Crystal & Symmetry & System & Functional & Remark & Result \\
\hline
Heusler AlCo$_{2}$Nb & - & - & LDA & - & average volume per atom 12.4 A^3/atom \\
CdZnSe2 & P3m1 & - & PET-OMat-S+D3(BJ) (machine-learned potential) & - & average volume per atom 25.6 A^3/atom \\
Hf3NbO8 & Cmmm & +1.5% uniaxial strain along [010] & r2SCAN & - & average volume per atom 10.8 A^3/atom \\
AlGa$_{2}$InAs$_{4}$ & I-4 & - & HSE06 & - & average volume per atom 24.1 A^3/atom \\
Mg2PbHg4Se7 & R3m & - & HSE06 & - & lattice parameter a 4.345 Å; c-axis length 76.69 Å; volumetric mass density 6.400 g/cm^3; nearest-neighbor distance averaged over all atoms 2.655 Å; smallest first-neighbour distance of lead 2.882 Å; largest Pb–ligand distance in the first coordination shell 3.146 Å \\
CuAuLa$_{2}$ & Pmc2$_{1}$ & - & r2SCAN & - & average volume per atom 26.4 A^3/atom \\
TaBiBa$_{2}$O$_{6}$ & C2/m & +1.5% uniaxial strain along [001], other dimensions held & PBEsol & - & optical absorption threshold at 10 per micron 3.218 eV; 589 nm reflectivity 20.04 %; n at 589 nm 2.621; optical extinction coefficient at a wavelength of 589 nm 0.000; n at 193 nm 1.752; optical extinction coefficient at a wavelength of 193 nm 1.326 \\
IrFe$_{2}$Mn$_{3}$Si$_{6}$ & C2/m & - & r2SCAN & doubtful & Voigt-Reuss-Hill Poisson ratio ν$_{VRH}$ 0.318; longitudinal sound velocity v$_{l}$ (polycrystalline) 7.149 km/s \\